First-principles data

dried amorphous SiO2, with strained, exposed Si and 1.4 free OH per nm², C atom (bonded to H, O and 2 C) of intact adsorbed iPrOH, coverage 0.69 per nm² | PBEsol ΔSCF on r2SCAN+rVV10 geometries (remark: its lab check passed, but had no case like this; one small patch, and a learned potential made the glass; the surface is metastable, as it has a lower form; at best metastable, as a reacted form is lower) | C 1s BE (vs. E<sub>vac</sub> of the adsorbate-free surface, one-point calibration to experiment): 293.58 eV